Formula  Symmetry  Case  Theory  Remark  Result  measured
ordered Mg0.5Cd0.5S0.5Te0.125Se0.375  I4/mmm  -  PET-MAD-S 1.6 (machine-learned potential)  -  energy of formation -1.0 eV/atom  -
GeOSe2Sr(100) surface  P2_12_12_1  film 9.3 angstroms in thickness  PBEsol  -  computed band gap 1.8 eV  bulk GeOSe2Sr (orthorhombic, P212121): band gap 3.16 eV
Ag10In3SnSb2 (silver indium tin antimonide)  Pm  O_i^0, relative to the pure elements, supercell of 32 atoms  r2SCAN  -  defect formation energy -1.1 eV  -
TiSi2 (titanium silicide)  P3_212  Pd_Si, 1 out of 18  r2SCAN  -  density of states within about 0.4 eV of the Fermi level 0.472 states/eV per atom  -
Ba2Au3Si  Pmm2  neutral Si-on-Au antisite (next to 3 Au), 24-atom cell  PBEsol  -  density of states within about 0.4 eV of the Fermi level 0.555 states/eV per atom  -
SmPdP  P63/mmc  (11-20) surface, 6.2 Å film  PBEsol  -  surface energy 1.5 J/m2  -
EuFe2Si2  I4/mmm  (101) surface, 10.9 Å film  PET-OMat-S (machine-learned potential)  -  surface energy 1.8 J/m2  -
ordered AlAs0.8Sb0.2  Imm2  -  LDA  doubtful: it includes the strain energy of another functional's geometry  energy of formation -0.4 eV/atom  -
Bi2I2SSe  -  2D form  HSE06  doubtful  ionization energy 6.6 eV  -
Ca-Ni-Cu-Sn compound Ca2NiCuSn4  Amm2  (010) face, film 4.4 angstroms in thickness  BEEF-vdW  -  work function 3.7 eV  -
DyCd  Pm-3m  -  r2SCAN  -  volume 27 Å³/atom  -
C3GaGe3N  Pm  -  DD-PBE0  -  computed band gap 2.9 eV  -
Sc9Ga3O2 (scandium gallium oxide)  P-3m1  v_Sc^0 (13-fold site), 28-atom supercell  r2SCAN+SOC  -  density of states within about 0.4 eV of the Fermi level 0.780 states/eV per atom  -
TaAs2 (tantalum arsenide)  -  thin film exposing the (101) face, roughly 10 angstroms thick  N12  -  work function 4.4 eV  -
La4Ge3 (lanthanum germanide)  I-43d  Ge_i^0, 28-atom supercell  r2SCAN  -  density of states within about 0.4 eV of the Fermi level 0.426 states/eV per atom  -
alpha-quartz GeO2  P3_121  Na_Ge, 1 out of 9  LDA  doubtful: it includes the strain energy of another functional's geometry  substitution energy 4.9 eV  -